Simulation summary

Crystal  Space group  Case  Functional  Remark  Result
amorphous HfO2 with 6.7×10¹⁴ OH/cm²  -  reaction SiMe2(nBu)(NMe2) → SiMe2(nBu)* + NMe2* (SiMe2(nBu)(NMe2) = butyl(dimethylamino)dimethylsilane), 1.19 nm² supercell, gas pressure 10 Pa  transition-state theory on ωB97M-V//r2SCAN+rVV10  r2SCAN+rVV10 missed its lab check on sticking probabilities; a lower path may exist; crowded by its periodic images; one patch of a glass that a learned potential made; with estimated vibrations  log10 of the forward rate constant from the adsorbed state (s⁻¹) at 250 °C -5.7
wz-Al0.67Sc0.33N with a cation-site Ga concentration of 8.33%  -  uniform switching path through layered-hexagonal, (0001) film, ε_biax = +3%, one quasirandom Al28Sc16Ga4N48 cell  r2SCAN  not checked against measurements  ΔE_sw (switching barrier) 93.4 meV per formula unit; energy of the switched state referenced to the as-built state, dopants staying on the same sites 2.8 meV per formula unit
bare TiN(100)  -  reaction Ru(EtCp)2 → C14H17Ru* + H* (by C-H scission, on the surface's metal atoms; Ru(EtCp)2 = bis(ethylcyclopentadienyl)ruthenium) at a full inhibitor layer of acetic acid (bound by AcOH → C2H3O2* + ½ H2; 5.6 per nm²), less one molecule per cell,, 1.78 nm² cell, gas at 10 Pa  transition-state theory on optB88-vdW//r2SCAN+rVV10  not checked against measurements; its electronic state is in doubt; no saddle was found; the products lie above the transition state; with estimated vibrations  log10 of the reactive sticking probability at 250 °C -7.3
In-Ga-Zn oxide (amorphous, 1:3:2 metal atomic ratio)  -  O atom (bonded to 1 In, 1 Ga and 2 Zn; 3.97 Å from the defect) at an O vacancy (charge +2; the missing O was bonded to 1 In, 1 Ga and 1 Zn; nearest metals Zn at 2.4 Å, In at 2.9 Å, Ga at 3.2 Å, Ga at 3.3 Å and Ga at 3.4 Å)  r2SCAN  not checked against measurements; a learned potential made the glass; without the cell's charged background, about 0.2 eV higher per unit of positive charge; with the core hole its sign may differ  O 1s binding energy shift in the initial-state approximation, relative to the O mean in the pristine film -0.14 eV; initial-state contribution to the O 1s binding energy shift, referenced to the same atom with no defect present 0.04 eV
a Si vacancy near the interface of SiO2 on the polar faces of 4H-SiC  -  0.7 Å into the 4H-SiC from interface 1, the Si face, (0001), of 4H-SiC against SiO2, at a site bonded to 3 C + 1 O  HSE06  one site in one model; its rebonding leaves an atom further out short of a bond; a broken-symmetry spin state; this method missed its lab check  C-13 A_iso for the atom with the most unpaired spin in the -1 charge state 107.5 MHz
beta-Si3N4  P63/m  interstitial O, charge -1, spin 1/2, about Cs symmetry, nucleus: N with 3 Si at 1.73 to 1.74 Å, 2.94 Å from the atom with the most spin, mean of 2 alike  PBEsol on HSE06 geometries  this charge is never the stable one  ¹⁴N isotropic hyperfine coupling constant -0.85 MHz; ¹⁴N anisotropic hyperfine constant b (A∥ = a + 2b) 0.18 MHz; ¹⁴N nuclear quadrupole coupling constant -2.38 MHz; site spin magnetisation (Voronoi-cell integration) 0.001 electrons
polar orthorhombic ZrO2 (Pca2₁) with N on 6.25% of anion sites, charge-compensated by vacancies on 3.12% of O sites  -  fully relaxed Zr32O58N4 supercell  HSE06  not checked against measurements; the polar phase is strongly distorted; a more distorted form of the stress-free polar phase is lower  B_VRH 214 GPa; shear modulus (Voigt–Reuss–Hill average) 98 GPa
Al1 Cu1  C2/m  Si-on-Al substitution, Al(2d) site, cell angle β = 125°  r2SCAN + defect scattering theory  not checked against measurements  direction-averaged residual resistivity per atomic percent in the dilute limit 2.07 μΩ cm per at.%; dilute-limit defect resistivity per at.% for current along a 2.71 μΩ cm per at.%; b-axis residual resistivity per atomic percent in the dilute limit 1.38 μΩ cm per at.%; out-of-plane (c-axis) residual resistivity per at.%, dilute limit 2.25 μΩ cm per at.%